Simulation summary

Within r2SCAN meta-GGA, monoclinic AlMo$_6$Ti$_2$ in #12 is found to have a ⟨q$_{Bader}$⟩(Ti) of 1.17 e, a ⟨q$_{Bader}$⟩(Mo) of -0.49 e and a ⟨q$_{Bader}$⟩(Al) of 0.60 e.
double perovskite TaNdSr$_2$O$_6$ was studied in r2SCAN meta-GGA, where its ⟨q$_{Bader}$⟩(Sr) equals 1.61 e, its ⟨q$_{Bader}$⟩(Nd) equals 2.17 e, its ⟨q$_{Bader}$⟩(Ta) equals 3.01 e and its ⟨q$_{Bader}$⟩(O) equals -1.40 e.
Within r2SCAN+rVV10, monoclinic ordered SnI$_{0.5}$Cl$_{1.5}$ in #12 is found to have a ⟨q$_{Bader}$⟩(Sn) of 1.24 e, a ⟨q$_{Bader}$⟩(I) of -0.48 e and a ⟨q$_{Bader}$⟩(Cl) of -0.67 e.
orthorhombic Sm$_2$KSb$_3$Se$_8$ in #62 was studied in r2SCAN+rVV10, where its ⟨q$_{Bader}$⟩(K) equals 0.81 e, its ⟨q$_{Bader}$⟩(Sm) equals 1.86 e, its ⟨q$_{Bader}$⟩(Sb) equals 1.02 e and its ⟨q$_{Bader}$⟩(Se) equals -0.95 e.
tetragonal Pd$_3$NiY$_2$Ge$_4$ in #115 was studied in r2SCAN meta-GGA, where its ⟨q$_{Bader}$⟩(Y) equals 1.78 e, its ⟨q$_{Bader}$⟩(Ni) equals -0.29 e, its ⟨q$_{Bader}$⟩(Pd) equals -0.92 e and its ⟨q$_{Bader}$⟩(Ge) equals -0.13 e.
Within r2SCAN meta-GGA, monoclinic BiGdLi$_4$O$_6$ in #5 is found to have a ⟨q$_{Bader}$⟩(Li) of 0.91 e, a ⟨q$_{Bader}$⟩(Gd) of 2.11 e, a ⟨q$_{Bader}$⟩(Bi) of 2.48 e and a ⟨q$_{Bader}$⟩(O) of -1.37 e.
rhombohedral GaCr$_3$Ta$_2$ in #166 was studied in r2SCAN meta-GGA, where its ⟨q$_{Bader}$⟩(Ta) equals 0.64 e, its ⟨q$_{Bader}$⟩(Cr) equals -0.18 e and its ⟨q$_{Bader}$⟩(Ga) equals -0.72 e.
monoclinic TlFr$_5$Cl$_6$ in #12 was studied in r2SCAN+rVV10, where its ⟨q$_{Bader}$⟩(Fr) equals 0.86 e, its ⟨q$_{Bader}$⟩(Tl) equals 0.73 e and its ⟨q$_{Bader}$⟩(Cl) equals -0.84 e.
Within r2SCAN meta-GGA, orthorhombic Ga$_4$CuNiMg$_2$ in #38 is found to have a ⟨q$_{Bader}$⟩(Mg) of 1.60 e, a ⟨q$_{Bader}$⟩(Ni) of -1.02 e, a ⟨q$_{Bader}$⟩(Cu) of -0.93 e and a ⟨q$_{Bader}$⟩(Ga) of -0.31 e.
Within r2SCAN meta-GGA, rhombohedral RuTi$_3$S$_6$ in #148 is found to have a ⟨q$_{Bader}$⟩(Ti) of 1.74 e, a ⟨q$_{Bader}$⟩(Ru) of 0.66 e and a ⟨q$_{Bader}$⟩(S) of -0.98 e.
Mg6IrZn5 in P2/m was studied in r2SCAN meta-GGA, where its ⟨q$_{Bader}$⟩(Mg) equals 1.54 e, its ⟨q$_{Bader}$⟩(Ir) equals -3.01 e and its ⟨q$_{Bader}$⟩(Zn) equals -1.25 e.
Within r2SCAN+rVV10, Na3Ce2MnSe6 in C2/m is found to have a ⟨q$_{Bader}$⟩(Na) of 0.86 e, a ⟨q$_{Bader}$⟩(Ce) of 1.85 e, a ⟨q$_{Bader}$⟩(Mn) of 1.21 e and a ⟨q$_{Bader}$⟩(Se) of -1.25 e.
Within r2SCAN meta-GGA, orthorhombic In$_2$Ba$_3$Si$_2$ in #71 is found to have a ⟨q$_{Bader}$⟩(Ba) of 1.20 e, a ⟨q$_{Bader}$⟩(In) of -0.45 e and a ⟨q$_{Bader}$⟩(Si) of -1.34 e.
orthorhombic Ta$_2$InSe$_4$ in #44 was studied in r2SCAN+rVV10, where its ⟨q$_{Bader}$⟩(In) equals 0.65 e, its ⟨q$_{Bader}$⟩(Ta) equals 1.55 e and its ⟨q$_{Bader}$⟩(Se) equals -0.94 e.
monoclinic C$_{13}$H$_9$BrN$_2$O$_2$ in #4 was studied in r2SCAN+rVV10, where its ⟨q$_{Bader}$⟩(C) equals 0.17 e, its ⟨q$_{Bader}$⟩(H) equals 0.15 e, its ⟨q$_{Bader}$⟩(O) equals -1.20 e, its ⟨q$_{Bader}$⟩(N) equals -0.53 e and its ⟨q$_{Bader}$⟩(Br) equals -0.09 e.
Within r2SCAN meta-GGA, orthorhombic Pt$_6$CoV$_2$ in #69 is found to have a ⟨q$_{Bader}$⟩(V) of 1.36 e, a ⟨q$_{Bader}$⟩(Co) of 0.45 e and a ⟨q$_{Bader}$⟩(Pt) of -0.53 e.
Within r2SCAN+rVV10, orthorhombic AuCsSe$_2$ in #63 is found to have a ⟨q$_{Bader}$⟩(Cs) of 0.83 e, a ⟨q$_{Bader}$⟩(Au) of 0.10 e and a ⟨q$_{Bader}$⟩(Se) of -0.46 e.
rhombohedral Co$_9$Ta$_2$La in #166 was studied in r2SCAN meta-GGA, where its ⟨q$_{Bader}$⟩(La) equals 1.28 e, its ⟨q$_{Bader}$⟩(Ta) equals 1.01 e and its ⟨q$_{Bader}$⟩(Co) equals -0.37 e.
Within r2SCAN meta-GGA, Ca2Ag2Ga in C2/m is found to have a ⟨q$_{Bader}$⟩(Ca) of 1.37 e, a ⟨q$_{Bader}$⟩(Ag) of -1.14 e and a ⟨q$_{Bader}$⟩(Ga) of -0.46 e.
PdCu2Ga2 in C2/m was studied in r2SCAN meta-GGA, where its ⟨q$_{Bader}$⟩(Pd) equals -0.59 e, its ⟨q$_{Bader}$⟩(Cu) equals -0.04 e and its ⟨q$_{Bader}$⟩(Ga) equals 0.33 e.
Mn2O3 in R-3 was studied in r2SCAN+U, where its ⟨q$_{Bader}$⟩(Mn) equals 1.82 e and its ⟨q$_{Bader}$⟩(O) equals -1.21 e.
hexagonal Pd$_6$BaAs$_4$ in #187 was studied in r2SCAN meta-GGA, where its ⟨q$_{Bader}$⟩(Ba) equals 1.24 e, its ⟨q$_{Bader}$⟩(Pd) equals -0.12 e and its ⟨q$_{Bader}$⟩(As) equals -0.13 e.
Within r2SCAN+rVV10, monoclinic Cd$_5$MgCl$_{12}$ in #12 is found to have a ⟨q$_{Bader}$⟩(Mg) of 1.74 e, a ⟨q$_{Bader}$⟩(Cd) of 1.21 e and a ⟨q$_{Bader}$⟩(Cl) of -0.65 e.
triclinic C$_{20}$H$_{20}$Cl$_2$N$_4$PtS$_4$ in #2 was studied in r2SCAN+rVV10, where its ⟨q$_{Bader}$⟩(N) equals -1.35 e, its ⟨q$_{Bader}$⟩(H) equals 0.19 e, its ⟨q$_{Bader}$⟩(Pt) equals 0.27 e, its ⟨q$_{Bader}$⟩(C) equals 0.14 e, its ⟨q$_{Bader}$⟩(S) equals 0.02 e and its ⟨q$_{Bader}$⟩(Cl) equals -0.76 e.
K4UO5 in P-1 was studied in r2SCAN meta-GGA, where its ⟨q$_{Bader}$⟩(K) equals 0.83 e, its ⟨q$_{Bader}$⟩(U) equals 2.89 e and its ⟨q$_{Bader}$⟩(O) equals -1.24 e.
rhombohedral BiIn$_2$Zn in #160 was studied in r2SCAN+rVV10, where its ⟨q$_{Bader}$⟩(Zn) equals -0.15 e, its ⟨q$_{Bader}$⟩(In) equals 0.22 e and its ⟨q$_{Bader}$⟩(Bi) equals -0.29 e.
Within r2SCAN meta-GGA, trigonal K$_2$ZrP$_2$O$_8$ in #147 is found to have a ⟨q$_{Bader}$⟩(K) of 0.89 e, a ⟨q$_{Bader}$⟩(Zr) of 2.81 e, a ⟨q$_{Bader}$⟩(P) of 3.88 e and a ⟨q$_{Bader}$⟩(O) of -1.54 e.
Within r2SCAN meta-GGA, cubic SnRu$_6$La$_{12}$ in #204 is found to have a ⟨q$_{Bader}$⟩(La) of 0.93 e, a ⟨q$_{Bader}$⟩(Ru) of -1.48 e and a ⟨q$_{Bader}$⟩(Sn) of -1.72 e.
Within r2SCAN meta-GGA, tetragonal V$_2$YLaO$_8$ in #119 is found to have a ⟨q$_{Bader}$⟩(La) of 2.25 e, a ⟨q$_{Bader}$⟩(Y) of 2.33 e, a ⟨q$_{Bader}$⟩(V) of 2.26 e and a ⟨q$_{Bader}$⟩(O) of -1.14 e.
Within r2SCAN meta-GGA, rhombohedral Tc$_2$O$_3$F$_3$ in #148 is found to have a ⟨q$_{Bader}$⟩(Tc) of 2.36 e, a ⟨q$_{Bader}$⟩(O) of -0.88 e and a ⟨q$_{Bader}$⟩(F) of -0.69 e.
Within r2SCAN meta-GGA, monoclinic AlCa$_3$P$_3$ in #14 is found to have a ⟨q$_{Bader}$⟩(Ca) of 1.45 e, a ⟨q$_{Bader}$⟩(Al) of 2.12 e and a ⟨q$_{Bader}$⟩(P) of -2.15 e.
NdAg2Si2 in I4/mmm was studied in r2SCAN meta-GGA, where its ⟨q$_{Bader}$⟩(Nd) equals 1.57 e, its ⟨q$_{Bader}$⟩(Ag) equals -0.37 e and its ⟨q$_{Bader}$⟩(Si) equals -0.42 e.